DFT results

When sodium tantalum nitride (NaTaN2) [R-3m] (fixed CuTaN2 cell) is calculated with r2SCAN, the conduction-band effective mass is 0.80 mₑ.
We ran PBEsol on LiNbO3-type ZnSnO3 [R3c] (-2% uniaxial strain along [11-20]) and found that its conduction-band effective mass is 0.19 mₑ.
We ran r2SCAN on sodium lithium fluoride (Na2Li3F5) [I4/mmm] and found that its conduction-band effective mass is 0.80 mₑ.
We ran r2SCAN on hafnium titanium oxide (HfTiO4) [Pmmm] (remark: doubtful) and found that its conduction-band effective mass is 1.06 mₑ.
When cadmium zinc telluride (CdZn3Te4) [Cm] is calculated with WC, the conduction-band effective mass is 0.08 mₑ.
We ran r2SCAN+rVV10 on Sn2Ge2SSe3 [Pm] (+1.5% shear strain between [001] and [100]) and found that its conduction-band effective mass is 0.32 mₑ.
We ran PBE on GaSc4Al2N7 [I4mm] (+2.25% biaxial strain in the (110) plane, other dimensions held) and found that its conduction-band effective mass is 0.26 mₑ.
When argutite (GeO2) (+0.8% strain applied along the [100] axis) is calculated with GLLB-SC, the conduction-band effective mass is 0.26 mₑ.
We ran GFN1-xTB (tight binding) on a sheet of Mo2SSe3 (-0.8% biaxial strain in its plane) and found that its conduction-band effective mass is 0.60 mₑ.
We ran PBE on sodium lithium niobium oxide (NaLiNb2O6) [R3] (+2.25% [0001]/[11-20] shear strain) and found that its conduction-band effective mass is 1.08 mₑ.
When GeSi2N4 [Pm] (-1.5% (001) biaxial strain) is calculated with GFN1-xTB (tight binding), the conduction-band effective mass is 0.93 mₑ.
We ran SCAN on barium hafnium lead oxide (Ba2HfPbO6) [P4/mmm] (+0.75% (001) biaxial strain) and found that its conduction-band effective mass is 0.20 mₑ.
When yttrium gallium nitride (YGaN2) [P-4m2] is calculated with PBE, the conduction-band effective mass is 0.22 mₑ.
We ran PBE on magnesium cadmium oxide (Mg3CdO4) [Pm-3m] and found that its conduction-band effective mass is 0.25 mₑ.
When tin hafnium oxide (SnHfO3) [R-3] (-4.5% (0001) biaxial strain) is calculated with rev-vdW-DF2, the conduction-band effective mass is 0.98 mₑ.
When lithium aluminum titanium oxide (LiAlTi2O6) [Pmm2] is calculated with LDA (remark: doubtful), the conduction-band effective mass is 2.02 mₑ.